First-principles data

In on Ge's site in cristobalite-like GeSe2 (space group I-42d) was studied in HSE06 hybrid DFT (remark: a lower state may be missing; a charge may not be stable; the host's gap may be too narrow; not checked against measurements), where its E(+1/0) - E_VBM equals 0.23 eV, its donor ionization energy (+1/0) equals 2.25 eV, its acceptor ionization energy (0/-1) equals 0.31 eV and its E_CBM - E(0/-1) equals 2.17 eV.

Interstitial Ni in C (space group Fd-3m) was studied in G₀W₀@r2SCAN + r2SCAN relaxation energies (remark: a lower state may be missing; less sure for a partly filled d or f shell; the host's gap may be too narrow; not converged with the cell's size; not checked against measurements), where its E(+1/0) - E_VBM equals 0.79 eV.